According to HSE06, Sc₆RhAs₂(10-10) surface (P-62m) (19.0 Å thick) has a calculated energy gap of 0.00 eV.
According to PBEsol, Ag10CuAu3 (Pm) has a density ρ of 12.57 g/cm^3, a mean nearest-neighbour distance of 2.811 Å, a unit-cell parameter c of 16.39 Å, an interaxial angle β in the conventional cell of 95.84 deg, an average bond length from Cu to its 12 closest atoms of 2.813 Å and an average bond length from Au to its 12 closest atoms of 2.842 Å.
At the PBEsol level, plutonium ditelluride (P4/nmm) shows a volume per atom of 27.7 Å^3/atom.
According to PBEsol, VCo₄Ga₃(100) surface (I4/mmm) (4.0 Å thick) has a surface energy γ of 1.93 J m-2.
According to PBEsol, the (10-10) surface of Nb2GaN (P63/mmc) (10.8 Å film) has a DOS near E_F (about ±0.2 eV) of 0.550 states/eV per atom.
At the r2SCAN level, yttrium-site zirconium in LaYOs₄ (F-43m) (site fraction 1/4) shows an a of 7.624 Å, a mean distance between the dopant and its 16 nearest neighbours of 3.160 Å and a relative change in mean atomic volume of -0.745 %.
At the PET-MAD-S 1.6 (machine-learned potential) level, Sc2FeAl4Ge2 (I4/mmm) shows a volume per atom of 16.9 Å^3/atom.
According to MACE-MPA-0+D3(BJ) (machine-learned potential), Ge substituting for Cu in chalcopyrite CuAlS2 (I-42d) (1 in 10) has a substitutional energy of 2.16 eV.